First-principles data

Crystal & Symmetry & Case & Functional & Theoretical minimum direct band gap [eV] & observed \\
\hline
W4SeS7 & R3m & +1% biaxial strain in the (0001) plane, other dimensions held & GFN1-xTB (tight binding) & 2.027 & - \\
andalusite (Al$_{2}$SiO$_{5}$) & - & - & r2SCAN+rVV10 & 5.444 & band gap = 9.2 eV (andalusite, 300 K, normal-incidence specular reflectance) \\